Calculated properties

Within collision theory for hard spheres 5 Å across, the gas-phase reaction Al(CH3CH(CH3)O)(CH3)2 + Si(O)(OSiH3)3 → Al(CH3C(CH3)O)(CH3)2 + Si(OH)(OSiH3)3 (second reactant: a molecular model of a non-bridging oxygen, which is an Si-O radical; surface modeled: silica) (remark: not checked against measurements; no saddle was found, and the real rate may be far lower; the pair has a much lower bound form, so the molecule may stay on the site instead; the pair may be trapped as a complex) is found to have a log10 of an upper limit on the rate constant (cm³ molecule⁻¹ s⁻¹) at 100 °C in the high-pressure limit of -9.6, a log10 of an upper limit on the rate constant (cm³ molecule⁻¹ s⁻¹) at 200 °C in the high-pressure limit of -9.5, a log10 of an upper limit on the rate constant (cm³ molecule⁻¹ s⁻¹) at 300 °C in the high-pressure limit of -9.5 and a log10 of an upper limit on the rate constant (cm³ molecule⁻¹ s⁻¹) at 400 °C in the high-pressure limit of -9.5.
Within r2SCAN, extra H atom at an interstitial site near the amorphous HfO2/amorphous InGa3Zn2O8 interface (3.8 Å from interface 2 in a-HfO2, bonded to 1 O for q = +1 and to 3 Hf for q = -1) (remark: one site in one model; a metastable level in HSE06; includes a wider rearrangement of the stack; the same calculation in HSE06 missed its lab check) is found to have an ε(0/-1) − E_VBM, a-InGa3Zn2O8 of 1.10 eV.